First-principles data

At the learned potential, on a structure that it relaxed and DFT didn't level, the tetragonal NiLi<sub>3</sub>O<sub>4</sub> (001) surface (space group P4<sub>1</sub>2<sub>1</sub>2, no. 92) shows a MLIP adsorption energy of H (MLIP-relaxed structure, no DFT relaxation) of -2.71 eV.
At the learned potential, on a structure that it relaxed and DFT didn't level, the orthorhombic Al<sub>2</sub>NiY<sub>6</sub> (100) surface (space group Immm, no. 71) shows a MLIP adsorption energy of H (MLIP-relaxed structure, no DFT relaxation) of -1.21 eV.